Simulation summary

an isolated pair of neutral Y and Cs atoms, lowest electronic state found, relative to the separate atoms by scalar-relativistic MP2 (remark: not checked against measurements; less sure, as one determinant describes the pair poorly) => pair interaction energy at an interatomic distance of 2.4 Å 2.608 eV, pair interaction energy at an interatomic distance of 2.6 Å 1.486 eV, pair interaction energy at an interatomic distance of 2.8 Å 0.900 eV
two-atom system of uncharged Mn and Fe in free space, lowest electronic state found, relative to the separate atoms by scalar-relativistic Hartree-Fock (remark: not checked against measurements) => pair interaction energy at an interatomic distance of 0.5 Å 1094.1 eV, pair interaction energy at an interatomic distance of 0.6 Å 553.3 eV, pair interaction energy at an interatomic distance of 0.7 Å 300.6 eV, pair interaction energy at an interatomic distance of 0.8 Å 174.8 eV, pair interaction energy at an interatomic distance of 0.9 Å 105.9 eV, pair interaction energy at an interatomic distance of 1 Å 66.56 eV